Zr6TiV3Ag2 (space group #107) by PBEsol (remark: doubtful) → magnetic moment 0.03 μB per atom
Ru2Ni3Ag3 (space group #25) by r2SCAN → magnetic moment 0.79 μB per atom
MnNiTe (space group R3m) by OFR2 → magnetic moment 0.00 μB per atom
K2NiCoH6 (space group #164) by r2SCAN+rVV10 → magnetic moment 0.10 μB per atom
CrRuFeAl (space group #216) by LDA → magnetic moment 0.21 μB per atom
Ca3NiMnO6 (space group #167), -2.4% (11-20) biaxial strain by r2SCAN (remark: not the ground state) → magnetic moment 0.45 μB per atom
Na2ScTiO4 (space group P2/m), +1.6% biaxial strain in the (001) plane by TASK → magnetic moment 0.12 μB per atom
Rh6NiCu (space group #12) by HSE06 → magnetic moment 0.30 μB per atom
Hf2Fe7 (space group #12), shear strain of +3.38% between the [100] and [010] directions by N12 → magnetic moment 1.49 μB per atom
LuVNO (space group #123), +4.5% (001) biaxial strain by PBEsol → magnetic moment 0.00 μB per atom
Ir2RhCo4Ni (space group #123) by PBEsol → magnetic moment 0.58 μB per atom
FePt2Ag (space group #123) by LDA → magnetic moment 0.81 μB per atom